Q: What does PBE give for RuS2 (P-3m1) (remark: doubtful: it includes the strain energy of another functional's geometry)?
A: The energy relative to the pyrite phase is 389.8 meV per atom.

Task: estimate the LDA result for ZnSe2 (P63/mmc).
Answer: energy relative to the pyrite phase 277.7 meV per atom

Task: estimate the rev-vdW-DF2 result for PdTe2 (Pbca).
Answer: energy relative to the pyrite phase -4.910 meV per atom

Task: estimate the MS2 result for RuSe2 (P63/mmc) (remark: doubtful: it includes the strain energy of another functional's geometry).
Answer: energy relative to the pyrite phase 382.9 meV per atom